- organosilicate glass (SiCOH) with CH3/Si = 1/3 (Si<sub>30</sub>C<sub>10</sub>O<sub>55</sub>H<sub>30</sub> model), reaction Si-CH3 + CH3OH → Si-OCH3 + CH4 of one molecule with one Si-CH3 bond, for the bond with the lowest-energy transition state found: PBE0-D3(BJ) on r2SCAN+rVV10 geometries (remark: barely checked against measurements; the glass is a bond-switching model; probably about 0.2 eV too low, to judge by coupled cluster on molecules) activation barrier ΔE‡ referenced to the molecule's most stable precursor state at the bond 1.84 eV
- rutile (O<sub>2</sub>Ti), W<sub>Ti</sub>, charge 0, spin 1, about Cs symmetry, nucleus: Ti with 6 O at 1.88 to 2.01 Å, 2.89 Å from the atom with the most spin: DD-PBE0 on HSE06 geometries Voronoi spin population of the atom 0.095 electrons
- Mo (Im-3m), free-standing 1.95 nm diameter [100] nanowire, 60 atoms per repeat: RPBE on rescaled r2SCAN geometries (remark: this method missed its lab check on elements' work functions) WF 3.98 eV
- bare amorphous Al2O3, etch step CH2F2(g) → CH2F (on 1 Al and 1 O) + F (on 1 Al) (CH2F2 breaking its C-F bond), 1.11 nm² cell: r2SCAN+rVV10 (remark: one patch of a glass that a learned potential made) E<sub>HOMO</sub> − E<sub>vac</sub> of the slab before reaction -7.20 eV, pre-reaction lowest unoccupied energy level of the slab with respect to vacuum -2.90 eV, Δμ<sub>z</sub> per cell (TS − initial surface, z pointing out of the surface) 0.50 e Å
- wurtzite ZnO (P63mc), Ag on Zn's site next to N on O's site, charge -1, C3v symmetry, local vibrational mode: the only one, 2-fold degenerate: HSE06 at r2SCAN's lattice (remark: its lab check passed, but had no case like this) harmonic wavenumber 633 cm⁻¹
- dissociation step *IrCl(CO)<sub>3</sub> → *IrCl(CO)<sub>2</sub> + *CO on B/Ir(111) with 21.3 B atoms per nm² already on the surface, A = 1.03 nm²: r2SCAN+rVV10//rev-vdW-DF2 (remark: the same calculation in rev-vdW-DF2 missed its lab check on clean surfaces' barriers; the surface itself rearranges; an adsorbed state may be short-lived; the barrier may be too high, as the path starts above the reactants' lowest state; the search may have missed a lower arrangement of the layer) reaction barrier measured from the adsorbed reactant 1.09 eV
- aqueous-phase H<sub>2</sub>O<sub>2</sub> oxidation of the Ge-Ge bond in a GeH(GeH<sub>3</sub>)(SiH<sub>3</sub>)-GeH<sub>3</sub> cluster representing SiGe, etchant conc. 1 M, single-step oxidation, 3 added explicit H₂O: LC-ωPBE-D3(BJ)/SMD//B3LYP-D4 (remark: this method missed its lab check; the change with temperature is unreliable; ωB97M-V's barriers for Ge and SiGe are far above those from measured etch rates) log10 of the per-bond transition state theory rate in s⁻¹ at 80 °C in 1 M etchant -17.9
- amorphous oxide with a metal composition of In:Ga:Zn = 2:1:1, Zn atom (bonded to 4 O; to 5 O without the defect; 2.57 Å from the defect) at an O vacancy with one H 3.1 Å away (charge -1; as H on metal; the missing O was bonded to 1 Ga and 2 Zn; the metals nearest to the vacant site are Zn at 1.6 Å, Ga at 1.6 Å, Zn at 2.2 Å, Zn at 2.6 Å and In at 3.3 Å): DFT-r2SCAN (remark: such values missed their lab check; a learned potential made the glass; the structure isn't a minimum in HSE06; it may ionize in a larger cell; metals trap two of the electrons, and in HSE06 such forms are almost never as stable as charge +1) electric quadrupole interaction constant C_Q(⁶⁷Zn) -20.4 MHz, asymmetry parameter of the nuclear quadrupole interaction 0.51
- SiHI<sub>2</sub> on Si-terminated tetragonal WSi<sub>2</sub>(112) with 12.9 preadsorbed O atoms per nm², A = 1.24 nm²: optB88-vdW//rev-vdW-DF2 (remark: the same calculation in rev-vdW-DF2 missed its lab check on clean surfaces; the surface itself rearranges; an adsorbed state may be short-lived; may include a further rebuilding of the surface) E<sub>ads</sub> − E<sub>ads</sub>(clean surface), positive if weaker 0.58 eV
- N<sub>2</sub>OSi<sub>2</sub>, Si primary knock-on atom (PKA), sinoite structure, c < b < a, PKA bonded to 3 N and 1 O, 200-atom cell, 0 K, recoil along [-0.25 0.69 1], 46° from the nearest bond direction, impact parameter 0.5 Å to the O atom 3.3 Å ahead: r2SCAN molecular dynamics (remark: this method missed its lab check in oxides; from the kinematics of one head-on collision with a free atom) kinematic threshold energy E<sub>th</sub> of incident H ions for any lasting lattice damage 335 eV, kinematic threshold energy E<sub>th</sub> of incident He ions for any lasting lattice damage 103 eV, kinematic threshold energy E<sub>th</sub> of incident B ions for any lasting lattice damage 55.8 eV, kinematic threshold energy E<sub>th</sub> of incident F ions for any lasting lattice damage 46.5 eV, kinematic threshold energy E<sub>th</sub> of incident Ar ions for any lasting lattice damage 46.2 eV, kinematic threshold energy E<sub>th</sub> of incident As ions for any lasting lattice damage 56.5 eV
- an O vacancy near the interface of Al2SiO5 on GaN(0001), 1.1 Å into the amorphous Al2SiO5 from interface 2, the N face, (000-1), of GaN against Al2SiO5: TASK (remark: one site in one model; a metastable level in HSE06; the same calculation in HSE06 missed its lab check) defect transition level (+1/0) above E<sub>V</sub> of GaN 1.30 eV
- CuAu-I ordered InGaAs2 (P-4m2), Si on In's site, In and Ga in alternate (001) planes (the real alloy is mostly random), charge +1, D2d symmetry, atom: the defect's Si, with 4 As as neighbours: DFT-r2SCAN highest single-atom vibrational wavenumber with all other atoms frozen 330 cm⁻¹, Einstein-oscillator wavenumber ν̃_E for one atom vibrating along its second-stiffest axis in an otherwise rigid lattice 324 cm⁻¹, single-atom vibrational frequency in the softest direction with all other atoms frozen 324 cm⁻¹
- non-crystalline In-Ga oxide of metal composition In:Ga = 2:1, In atom (bonded to 5 O; 3.55 Å from the defect) at an O vacancy with one H 4.1 Å away (charge -1; as H on metal; the missing O was bonded to 1 In and 2 Ga; the metals nearest to the vacant site are In at 1.6 Å, In at 1.6 Å, In at 2.9 Å, In at 3.2 Å and Ga at 3.5 Å): LAK on r2SCAN geometries (remark: such values missed their lab check, which had only other elements; a learned potential made the glass; metals trap two of the electrons, and in HSE06 such forms are almost never as stable as charge +1) C_Q(¹¹⁵In) -218 MHz
- Ru (P6<sub>3</sub>/mmc, No. 194), cleavage fracture on a (0001) plane decorated with Pd_Ru substitutional defects, Pd coverage 3.95 atoms nm⁻² or 1 per 4 primitive 1×1 cells, no net cell charge, cleavage through a 2.13 Å interlayer gap: PBEsol on rescaled r2SCAN geometries (remark: not checked against measurements) Griffith work of fracture after relaxation (both fracture surfaces together) 5.53 J/m²
- gas-phase dissociative ionization e⁻ + PtHMe(cod) → PtH(cod)⁺ + CH3 + 2 e⁻, cod: 1,5-cyclooctadiene: PBE0-D3(BJ)//ωB97X-D3(BJ) (remark: not checked against measurements) 0 K thermochemical limit for the reaction 9.09 eV
- clean NiSi(010) surface (indexed in Pnma with b as the shortest axis), C atom (bonded to 2 H, O and C; one of 4 alike) of intact adsorbed Si(OEt)4, θ = 0.44 nm⁻²: RPBE ΔSCF on r2SCAN+rVV10 geometries (remark: not checked against measurements; the thin slab distorts; the surface is metastable, as it has a lower form) core-level C 1s binding-energy shift (relative to C bonded to 2 H, O and C in gaseous Si(OEt)4, after adding the adsorbate-free surface's work function) -0.08 eV
- Ta4N5 (I4/m), Mn on N's site, the lowest of the inequivalent sites, rich limits set by the pure elements or spontaneous vacancies, ignoring other compounds: RPBE on r2SCAN geometries (remark: not checked against measurements) solution energy of Mn under Ta-rich conditions, relative to bulk Mn 1.02 eV, solution energy of Mn under N-rich conditions, relative to bulk Mn 2.44 eV
- amorphous HfO2, reaction Hf-O + H2S → Hf-SH + H-O of one molecule with one Hf-O bond, at one 2.01 Å bond picked as typical, with the attacked Hf bonded to 5 O, and the leaving O to 3 Hf at angles of 104° and 137° to the bond: rev-vdW-DF2 on r2SCAN+rVV10 geometries (remark: not checked against measurements; a learned potential made the glass; other bonds change too; the search is unsure in glasses with a metal) E(pre-reaction complex) − E(empty glass) − E(free molecule) 4.60 eV
- gas-phase dissociation Mo(vtms)(CO)4 → Mo(CO)4 + SiMe3(vinyl), vtms: vinyltrimethylsilane: PBE0-D3(BJ)//ωB97X-D3(BJ) (remark: not checked against measurements; a structure keeps a stray imaginary mode) energy required to break the bond at T = 0 K 1.61 eV
- amorphous SiO<sub>2</sub> capacitor with TiN(001) electrodes and 1.7 excess O atoms per nm², O atom (bonded to 1 Si at 1.62 Å and 1 La at 2.20 Å with an angle of 149°; bonded to the added La; 3.7 Å into the amorphous SiO2 from the electrode's outer plane) at La on Si's site (2.9 Å into the amorphous SiO2 from the electrode's outer plane) in a stack: r2SCAN ΔSCF (remark: atoms' shifts narrowly missed their lab check; one small model of the interface; atoms move off their sites; the shift's zero is unsure by a few tenths of an eV) O 1s binding energy minus its average over sites 3 to 5.5 Å from the metal in amorphous SiO<sub>2</sub> without the defect -2.14 eV
- rs-SrO (16-f.u. supercell, 2 Sr replaced with Be), one quasi-random structure, cell and atomic positions fully optimized: DFT (LDA) (remark: not checked against measurements) energy with respect to 0.875 rock-salt SrO + 0.125 wurtzite BeO 208.6 meV per formula unit
- reduced-density amorphous InGaZnO<sub>4</sub> (ρ = 5.24 g cm⁻³), O atom (bonded to 2 Ga and 1 Zn; to 2 Ga and 2 Zn without the defect; 3.95 Å from the defect) at interstitial H (charge +1; as a hydroxyl; nearest metals Zn at 2.5 Å, Zn at 2.6 Å, Ga at 3.3 Å, Zn at 3.4 Å and In at 3.4 Å): DFT-r2SCAN (remark: not checked against measurements; a learned potential made the glass; includes a lasting rearrangement of the glass; without the cell's charged background, about 0.2 eV higher per unit of positive charge; with the core hole its sign may differ) O 1s XPS binding energy shift (initial-state approximation) referenced to the mean of all O sites in the defect-free film -0.70 eV, O 1s binding energy shift in the initial-state approximation, relative to the same atom without the defect -0.33 eV
- uncovered (111) face of In<sub>2</sub>O<sub>3</sub> in its bixbyite form, C atom (in CHO2; bonded to H and 2 O) of reacted HCOOH (split into CHO2 (on In) and H (on O)), θ = 0.56 nm⁻²: r2SCAN on r2SCAN+rVV10 geometries (remark: other products may be lower; less sure, as electrons probably drifted into a level that the hole pulls down) C Bader charge (core-hole state, incl. hole charge) 0.49 e, screening electrons gained by the adsorbate with the core hole (Bader count, which overstates charge transfer) 0.31
- the reaction Ti(N(CH3)2)3(Cp)* → Ti(N(CH3)2)2(Cp)* + N(CH3)2* on Si/Ti-terminated C54-TiSi2(131) (axes a < b < c): rev-vdW-DF2 (remark: this method missed its lab check; an adsorbate's ring lies on the surface, and has nearly left its metal) reaction barrier measured from the adsorbed reactant 0.94 eV
- Al vacancy near the interface of SiO<sub>2</sub> on the polar faces of Al<sub>0.25</sub>Ga<sub>0.75</sub>N, depth 3.9 Å in Al<sub>0.25</sub>Ga<sub>0.75</sub>N, interface 2 = N-polar (000-1) Al<sub>0.25</sub>Ga<sub>0.75</sub>N meeting SiO<sub>2</sub>, 4 N nearest neighbours: DFT-HSE06 (remark: one site in one model; the defect moves or rebonds away from this site; not converged with the cell's size; this method missed its lab check) +3/0 CTL referenced to the VBM of amorphous SiO<sub>2</sub> 1.98 eV, trap level (+3/0) below E<sub>C</sub> of a-SiO<sub>2</sub> 5.50 eV
- zinc-blende InP (F-43m), Mg on In's site next to P on In's site, charge -1, C1 symmetry, local vibrational mode: the 9th highest of 14 found about its light atoms, mostly of atoms other than the defect's P and Mg, in a phonon gap: DFT-r2SCAN (remark: further local modes may be missing) squared amplitude of the mode's normalized mass-weighted eigenvector on one P atom 2.23 Å from the defect's P 0.40, squared amplitude of the mode's normalized mass-weighted eigenvector on one P atom 2.26 Å from the defect's P 0.29, squared amplitude of the mode's normalized mass-weighted eigenvector on one P atom 2.28 Å from the defect's P 0.05, kinetic energy distribution (KED) fraction for the P atom in the defect 0.05
- Pd<sub>2</sub>Si (P-62m, No. 189), Fe<sub>2</sub>P-type phase, under pure shear stress on (11-20) along [0001]: DFT-r2SCAN (remark: not checked against measurements) engineering shear strain γ<sub>m</sub> corresponding to the stress maximum 15.1 %
- RuSi (Pm-3m, No. 221), Sn<sub>Ru</sub>: RPBE on r2SCAN geometries (remark: not checked against measurements; may not be converged with the cell's size) dissolution energy of Sn with elemental bulk Sn and Ru as reference states 5.71 eV
- gaseous Hf(NH3), name: amminehafnium: binary-encounter-Bethe (BEB) theory on G0W0 levels//ωB97X-D3(BJ) (remark: not checked against measurements) Maxwellian electron-impact ionization rate coefficient at T<sub>e</sub> = 2 eV 7.5e-15 m³/s, Maxwellian electron-impact ionization rate coefficient at T<sub>e</sub> = 3 eV 2.4e-14 m³/s, Maxwellian electron-impact ionization rate coefficient at T<sub>e</sub> = 5 eV 7e-14 m³/s, Maxwellian electron-impact ionization rate coefficient at T<sub>e</sub> = 10 eV 1.8e-13 m³/s
- zinc substituting for hafnium near the interface of amorphous HfO<sub>2</sub> on amorphous In<sub>3</sub>GaZn<sub>2</sub>O<sub>8</sub>, d = 1.7 Å from interface 2 into a-HfO<sub>2</sub>, local coordination 6 × O: HISS (remark: one site in one model; a metastable level in HSE06; involves a charge at which the stack's own anions bond to each other; not converged with the cell's size; the same calculation in HSE06 missed its lab check) +2/+1 CTL referenced to the VBM of amorphous In<sub>3</sub>GaZn<sub>2</sub>O<sub>8</sub> 2.32 eV
- cubic Y2O3 (Ia-3), N on O's site next to Si on Y's site, charge -2, C1 symmetry, local vibrational mode: the highest of 3, mainly a stretch of Si-N: DFT-r2SCAN kinetic energy distribution (KED) fraction for the N atom in the defect 0.69, kinetic energy distribution (KED) fraction for the Si atom in the defect 0.28, angle of the mode eigenvector to a ⟨100⟩ axis at the defect's nitrogen atom 14 degrees
- the aqueous equilibrium [Ce(H2O)8]³⁺ + C6H5O3⁻ ⇌ [Ce(C6H5O3)(H2O)6]²⁺ + 2 H2O, ligand, in any protonation state: maltolate: PBE0-D3(BJ)/SMD//B3LYP-D4 with 12 explicit outer waters (remark: the same calculation in ωB97M-V/SMD missed its lab check; the method's mean absolute error on like measurements is 3.3 log units) log stability constant (log₁₀ K) at 25 °C 10.6